Calculations on HfW (Pm3̄m, cubic) with r2SCAN, from the Fermi surface yield an average plasma frequency of 8.62 eV.
Calculations on Nb₄SiSb₂ (I4/mcm, tetragonal) with r2SCAN+rVV10, from the Fermi surface yield an average plasma frequency of 3.12 eV.
Calculations on heideite (FeTi₂S₄) with r2SCAN, from the Fermi surface yield an average plasma frequency of 2.12 eV.
Calculations on Ac4GeSe3 (I4/mmm) with r2SCAN, from the Fermi surface yield an average plasma frequency of 3.76 eV.
Calculations on MgCr2B6 (Immm) with r2SCAN, from the Fermi surface yield an average plasma frequency of 3.02 eV.
With r2SCAN+rVV10, from the Fermi surface, we obtain for CaSn₂Sb₂ (R3̄m, rhombohedral) an average plasma frequency of 1.12 eV.
Calculations on Rh₄Si₃As (Pm, monoclinic) with r2SCAN, from the Fermi surface yield an average plasma frequency of 3.40 eV.
With r2SCAN+rVV10, from the Fermi surface, we obtain for Hf₃Te₂ (I4/mmm, tetragonal) an average plasma frequency of 3.09 eV.
Calculations on GaTa₄Te₄Se₄ (F4̄3m, cubic) with r2SCAN+rVV10, from the Fermi surface yield an average plasma frequency of 0.63 eV.
Calculations on PtCu₃ (Pm3̄m, cubic) with r2SCAN, from the Fermi surface yield an average plasma frequency of 6.76 eV.
With r2SCAN, from the Fermi surface, we obtain for beta-tantalum hemihydride (C222, orthorhombic) an average plasma frequency of 5.95 eV.
Calculations on Ba₃Ga₃As (Imm2, orthorhombic) with r2SCAN, from the Fermi surface yield an average plasma frequency of 1.85 eV.